With LAK on r2SCAN geometries, we obtain for an O atom (bonded to 2 In and 1 Zn at 1.87 to 2.10 Å) in a-InGaZnO₄ (low density, 4.75 g/cc) (undefected host, quenched structure no. 4) (remark: such values missed their lab check; a learned potential made the glass) a ¹⁷O quadrupole coupling C_Q (eQV_zz/h) of 4.50 MHz.